Computed values

| Crystal | Case | Theory | Remark | ω_harm (intensity-weighted mean) [cm-1] |
|---|---|---|---|---|
| hydroxylated α-cristobalite SiO2(101) (single silanols, 4.9 OH/nm²) | band of the rock of CH3 bonded to In (the higher in wavenumber of 2 such; 2 modes per cell) at the reacting site after the step Hf-O-H* + InMe3 → Hf-O-InMe2* + CH4 (earlier: HfCl4 binds at O-H and loses Cl as HCl, then H2O replaces the grafted group's Cl with OH, releasing HCl (three times)), lateral cell size 1.6 nm² | GGA-PBEsol | such values missed their lab check in r2SCAN+rVV10; noisy force constants; the product may have lower forms | 719 |